Calculated properties

We ran rev-vdW-DF2 on NH_ads → H_ads + N_ads on the (111) surface of iridium and found that its length of the breaking N-H bond in the transition state is 1.41 Å, its abs(ν_imag) at the TS, rigid slab is 1204 1/cm, its Q_ads^TS (Bader, net) is -0.58 e and its ZPE correction to Ea,fwd is -0.17 eV. We ran r2SCAN on r2SCAN+rVV10 geometries on a surface Zr atom (bonded to 6 O, and to O of the adsorbate; 1.5 Å below the adsorbate-free surface's top heavy atom) beside the adsorbed product of the step O-Zr(NEtMe)3* + H2O → O-Zr(NEtMe)2(OH)* + HNEtMe (earlier: Zr(NEtMe)4 binds at O-H and loses NEtMe as HNEtMe) on hydroxylated monoclinic ZrO2(-111), with 4.5 bridging OH per nm² (coverage 0.75 per nm²) (remark: the product may have lower forms) and found that its Bader charge on Zr in the ground state is 2.67 e and its Bader charge on Zr in the core-hole state, including the charge of the hole is 2.73 e. We ran RPBE//rev-vdW-DF2 on a layer of adsorbed CHC on Si-terminated HfSi(210) (lattice parameters b < c < a) (1.07 nm² cell) (remark: not checked against measurements) and found that its mean reaction energy per adsorbate for forming the adlayer from CH4(g) and H2(g), at 6.5 nm⁻² is 3.92 eV, its mean reaction energy per adsorbate for forming the adlayer from CH4(g) and H2(g), at 7.5 nm⁻² is 4.03 eV and its mean reaction energy per adsorbate for forming the adlayer from CH4(g) and H2(g), at 8.4 nm⁻² is 4.18 eV. When the (32-52) twin boundary in hcp Zr is calculated with DFT-r2SCAN (remark: not checked against measurements), the ideal work of cleavage of the bulk crystal on the GB planes is 3.64 J m-2. We ran r2SCAN-D4//ωB97X-D3(BJ) on the CH⁻ + H dissociation channel of electron attachment to an isolated CH2 molecule (remark: not checked against measurements) and found that its reaction threshold energy from thermochemistry at 0 K is 3.16 eV. We ran ωB97M(2)//PBE0-D3(BJ) on the gas-phase reaction Pt(CO)3(CNMe) → Pt(CO)2(CNMe) + CO (CNMe: methyl isocyanide) (remark: not checked against measurements) and found that its bond dissociation enthalpy at 298 K is 58.5 kJ/mol. We ran r2SCAN on r2SCAN+rVV10 geometries on the reaction Si-O + H2 → Si-H + H-O of one molecule with one Si-O bond in amorphous HfSiO4 (at one 1.61 Å bond picked as typical, with the attacked Si bonded to 4 O, and the leaving O to 2 Si at an angle of 136° to the bond) (remark: not checked against measurements; a learned potential made the glass; the search is unsure in glasses with a metal) and found that its pre-reaction complex (PRC) formation energy from the free gas molecule and the empty glass host is 0.07 eV. We ran HSE06 + a hydrogenic model with r2SCAN's band mass on Na on Pb's site in tetragonal PbTiO3 (space group P4mm) (remark: the host's gap is unsure; not checked against measurements) and found that its acceptor ionization energy (0/1-) is 0.00 eV and its (0/1-) thermodynamic transition level below the conduction band edge is 3.15 eV. When the gas-phase electron-impact dissociative ionization SiH2(NH2)2 + e⁻ → NH2⁺ + SiH2(NH2) + 2e⁻ is calculated with ωB97M-V//ωB97X-D3(BJ) (remark: not checked against measurements), the reaction threshold energy from thermochemistry at 0 K is 15.71 eV. We ran LC-ωPBE-D3(BJ)/SMD//B3LYP-D4 on the cleavage of the Si–O bond in Si(OH)3-OH by aqueous HF2⁻ (1 further explicit water, etchant at 1 mol/L, associative path) (remark: this method missed its lab check; with so few waters the separated reactants lie too high, so the etchant seems too reactive) and found that its Gibbs free energy of association of the separated reactants into the reactant complex at 25 °C is 12.4 kJ/mol, its Gibbs energy of activation Δ‡G for TS1 measured from the isolated reactants (formation of the Si-F bond, 25 °C) is 44.0 kJ/mol, its ΔG(separated reactants → intermediate adduct) at 25 °C is 29.0 kJ/mol, its Gibbs free energy ΔG at 25 °C of the second transition state, in which the Si–O bond breaks and H is transferred, referenced to infinitely separated reactants is 33.6 kJ/mol and its product-complex free energy at 25 °C, referenced to the free reactants is 6.5 kJ/mol. When tungsten on the hafnium site (W_Hf) in monoclinic HfO2 (space group P21/c, monoclinic) (charge -1, spin 3/2, about C1 symmetry, nucleus: W with 7 O at 2.03 to 2.72 Å, part of the defect and with the most spin) is calculated with DFT-HSE06 (remark: transition-metal guests' couplings missed their lab check; much of the isotropic part may be the PAW potential's error; the PAW potential made test molecules' isotropic parts too large; the orbital term is left out, and may be large; the isotropic part lacks core polarization; in a test radical the isotropic part was over 25% off the all-electron value), the ¹⁸³W isotropic hyperfine coupling constant is -171 MHz. When a surface Cu atom (bonded to 9 Cu, and to O of the adsorbate; level with the adsorbate-free surface's top heavy atom) beside reacted MoOCl4 (split into Cl3MoO (on Cu) and Cl (on Cu)) on clean Cu(111) (coverage 1.14 per nm²) is calculated with r2SCAN ΔSCF on r2SCAN+rVV10 geometries (remark: its lab check passed, but had no case like this; other products may be lower), the Cu 2p3/2 binding energy (referenced to the Fermi level, calibrated to one measured line) is 932.65 eV, the Cu 2p3/2 chemical shift referenced to the substrate's own Cu 2p3/2 line is -0.15 eV, the Cu 2p3/2 CLS in the initial-state approximation, relative to the substrate peak is -0.12 eV and the screening component of the substrate-referenced copper 2p3/2 binding-energy shift is -0.03 eV. When the metathesis reaction WOCl4 + Al(C2H5)3 → WO(C2H5)Cl3 + Al(C2H5)2Cl in the gas phase is calculated with transition-state theory with Eckart tunneling on ωB97M-V//ωB97X-D3(BJ) (remark: not checked against measurements; overstated, as the saddle lies below the reactants), the log10 of the per-collision reaction probability at 100 °C in the high-pressure limit is -3.6, the log10 of the per-collision reaction probability at 200 °C in the high-pressure limit is -4.2, the log10 of the per-collision reaction probability at 300 °C in the high-pressure limit is -4.6 and the log10 of the per-collision reaction probability at 400 °C in the high-pressure limit is -4.9. We ran ωB97M-V//PBE0-D3(BJ) on the gas-phase reaction Si(nBu)(OMe)3 → Si(OMe)3 + nBu and found that its bond dissociation enthalpy at 298 K is 400.4 kJ/mol, its reaction free energy at 298 K and 1 bar is 340 kJ/mol, its reaction free energy at 500 K and 1 bar is 297 kJ/mol and its reaction free energy at 700 K and 1 bar is 254 kJ/mol. We ran r2SCAN with semicore states on an O atom (bonded to 1 In and 2 Ga at 1.85 to 2.09 Å) (the lower in coupling of 2 such) in amorphous oxide of In and Ga in the atomic ratio 1:1 (defect-free, quenched sample 4) (remark: such values missed their lab check; a learned potential made the glass) and found that its C_Q (e²qQ/h) of ¹⁷O is 4.88 MHz. We ran RPBE on ruthenium on the titanium site (Ru_Ti) in C54-TiSi2 (remark: not checked against measurements) and found that its P_min, lowest principal value of the elastic dipole tensor Pij (P > 0 for expansion) is -5.8 eV, its middle principal value of the elastic dipole tensor Pij (positive = expands the crystal) is -5.0 eV and its highest principal component of the elastic dipole tensor, P_max (positive for expansion of the host) is -3.8 eV.